Computed values

Within HSE06 hybrid DFT, hexagonal Ag<sub>3</sub>Te in P6<sub>3</sub>/mmc (remark: doubtful: it includes the strain energy of another functional's geometry) is found to have an enthalpy of formation of 0.0 eV per atom.

Neutral Ni<sub>i</sub> in orthorhombic PdNiIn<sub>4</sub> in Fmmm (pure-element reservoirs, 24-atom supercell) was studied in r2SCAN+rVV10 (remark: doubtful: it includes the strain energy of another functional's geometry), where its E<sub>f</sub> equals 0.1 eV.

monoclinic Sr<sub>2</sub>PtZn in P2<sub>1</sub>/m was studied in HSE12, where its calculated band-gap energy equals 0.0 eV.

The (010) surface of monoclinic Mg<sub>2</sub>La<sub>3</sub>In<sub>4</sub> in C2/m (film 9.9 angstroms in thickness) was studied in SG4, where its E<sub>vac</sub> − E<sub>F</sub> equals 3.4 eV.

LaIrCoSi2 in I-4m2 was studied in DFT-LDA, where its electronic DOS in a window of about ±0.4 eV centered on the Fermi energy equals 0.614 states/eV per atom.

Within DFT (PBEsol), Al substituting for Zn in Mg4Au2Zn in R-3m (1 in 7) is found to have a ΔE<sub>sub</sub> of 0.2 eV.

Ru<sub>Os</sub> in CsCl-type OsSi (1 in every 16 substituted) was studied in rMS-RPBEl, where its ΔE<sub>sub</sub> equals -0.7 eV.

Neutral H<sub>i</sub> in monoclinic SnGe<sub>6</sub>Se<sub>3</sub>Te<sub>4</sub> in Cm (pure-element reservoirs, 56-atom supercell) was studied in DFT (PBEsol) (remark: doubtful: this method may have relaxed the cell to another structure than the given one), where its E<sub>f</sub> equals 1.2 eV.

The (100) surface of tetragonal SrMgGaGe<sub>2</sub> in I-4m2 (film 4.3 angstroms in thickness) was studied in HSE12s, where its calculated band-gap energy equals 0.0 eV.

A 2D sheet of trigonal Nb<sub>3</sub>S<sub>4</sub> in P-3m1 (1 layer thick) was studied in r2SCAN+D3(BJ)-ATM+SOC, where its E<sub>vac</sub> − E<sub>F</sub> equals 5.8 eV.

Within DFT (PBEsol), the (110) surface of Fe5Pt2PdNi2 in P4/mmm (7.4 Å film) is found to have a magnetic moment per atom of 1.7 μB per atom.

A neutral Ni vacancy (site 3 of 4) in Pt2PdNi9 in P4/mmm (48-atom cell) was studied in DFT (PBEsol), where its electronic DOS in a window of about ±0.4 eV centered on the Fermi energy equals 1.498 states/eV per atom, its spin polarization ratio near the Fermi energy equals -53.84 %, its net μ<sub>spin</sub> per cell equals 28.16 μB and its largest atomic spin magnetic moment equals 0.834 μB.

Within RS-DDH, neutral Br<sub>i</sub> in orthorhombic Rb<sub>4</sub>AuBr<sub>3</sub> in Cmmm (calculated in a cell of 32 atoms) is found to have a calculated gap between the highest occupied and lowest unoccupied levels of 2.582 eV, a net μ<sub>spin</sub> per cell of 1 μB and a largest atomic spin magnetic moment of 0.173 μB.

Within AM05, the (100) surface of orthorhombic AuAg in Pmma (film 11.9 angstroms in thickness) is found to have an E<sub>vac</sub> − E<sub>F</sub> of 4.9 eV.

orthorhombic RhNiAl in Fmmm was studied in SevenNet-l3i5 (machine-learned potential), where its mean atomic volume equals 15 Å^3/atom.

Within r2SCAN+rVV10, rhombohedral ordered Cd<sub>0.4</sub>Zn<sub>0.6</sub>S<sub>0.2</sub>Te<sub>0.8</sub> in R3m is found to have an enthalpy of formation of -0.5 eV per atom.

Pt₂RhSc in C2/m, No. 12 was studied in HISS, where its electronic DOS in a window of about ±0.4 eV centered on the Fermi energy equals 0.536 states/eV per atom.

Within HISS, Sb<sub>Ti</sub> in Ti<sub>2</sub>AlN MAX phase (1 in every 16 substituted) is found to have an electronic DOS in a window of about ±0.4 eV centered on the Fermi energy of 0.318 states/eV per atom.

Neutral V<sub>Sc</sub> (next to 12 Fe and 4 Sc) in rhombohedral MgSc<sub>3</sub>Fe<sub>8</sub> in R3m (pure-element reservoirs, 36-atom supercell) was studied in MACE-MPA-0 (machine-learned potential), where its E<sub>f</sub> equals 3.1 eV.

Within DFT (PBEsol), tetragonal La<sub>3</sub>Ni<sub>2</sub>N<sub>3</sub>P<sub>2</sub> in I4/mmm is found to have an enthalpy of formation of -1.3 eV per atom.

Within r2SCAN meta-GGA, Ta<sub>Zr</sub> in tetragonal ZrIrGa<sub>5</sub> in P4/mmm (1 in every 4 substituted) is found to have an electronic DOS in a window of about ±0.4 eV centered on the Fermi energy of 0.364 states/eV per atom.

Within DFT (PBEsol), the (001) surface of monoclinic Ba<sub>8</sub>AuIn<sub>2</sub> in C2/m (film 7.6 angstroms in thickness) is found to have an E<sub>vac</sub> − E<sub>F</sub> of 2.6 eV.

Within r2SCAN meta-GGA, neutral V<sub>Mg</sub> in hexagonal MgLaSn in P6<sub>3</sub>/mmc (calculated in a cell of 36 atoms) is found to have an electronic DOS in a window of about ±0.4 eV centered on the Fermi energy of 0.368 states/eV per atom.

triclinic Tl<sub>3</sub>TiOF<sub>5</sub> in P1 was studied in HSE06 hybrid DFT, where its cell parameter a equals 6.097 Å, its unit-cell parameter b equals 6.295 Å and its c-axis length equals 6.673 Å.

Sn<sub>Fe</sub> in L12 Fe<sub>3</sub>Ge (with 16.7% tin) was studied in mBEEF, where its electronic DOS in a window of about ±0.4 eV centered on the Fermi energy equals 0.778 states/eV per atom, its spin polarization ratio near the Fermi energy equals -49.72 %, its net μ<sub>spin</sub> per cell equals 9.976 μB and its largest atomic spin magnetic moment equals 2.661 μB.

Within DFT (PBEsol), a neutral Si vacancy in TbAu2Si2 in I4/mmm (25-atom cell, from the pure elements) is found to have an E<sub>f</sub> of 1.2 eV.

The (110) surface of cubic TaFeRhZn in F-43m (film 10.6 angstroms in thickness) was studied in vdW-DF, where its E<sub>vac</sub> − E<sub>F</sub> equals 4.5 eV.

Within DFT (PBEsol), W substituting for Zn in LiNbO3-type ZnTiO3 in R3c (1 in 8) (remark: doubtful: two programs disagree under PBEsol) is found to have a largest atomic spin magnetic moment of 0.946 μB.

Neutral V<sub>Au</sub> (next to 1 In and 8 Mg) in orthorhombic Mg<sub>3</sub>Au<sub>2</sub>In in Pmc2<sub>1</sub> (pure-element reservoirs, 24-atom supercell) was studied in r2SCAN+rVV10, where its E<sub>f</sub> equals 1.8 eV.

Within HSE06 hybrid DFT, neutral H<sub>i</sub> in monoclinic TiHf<sub>2</sub>NbC<sub>4</sub> in P2/m (calculated in a cell of 32 atoms) is found to have an electronic DOS in a window of about ±0.4 eV centered on the Fermi energy of 0.199 states/eV per atom.

Ga<sub>Co</sub> (site 1 of 2) in hexagonal FeCo<sub>6</sub>Ge in P-6m2 (1 in every 18 substituted) was studied in MACE-MPA-0 (machine-learned potential), where its ΔE<sub>sub</sub> equals -0.3 eV.

Within HSE06 hybrid DFT, the (100) surface of tetragonal Cs<sub>2</sub>PtH<sub>4</sub> in P4<sub>2</sub>/mnm (film 9.1 angstroms in thickness) is found to have a film thickness (nucleus to nucleus) of 8.239 Å and a minimum distance between any two atoms of 1.639 Å.